First-principles data

crystal & system & functional & remark & energy of adsorption, negative when adsorption is favorable [eV] \\
\hline
H2O2 adsorbed on hydroxylated monoclinic HfO2(-111), with 2.3 terminal OH, 2.3 bridging OH and 2.3 H2O per nm² & coverage 0.76 per nm², intact & rev-vdW-DF2//r2SCAN+rVV10 & not checked against measurements & -1.25 \\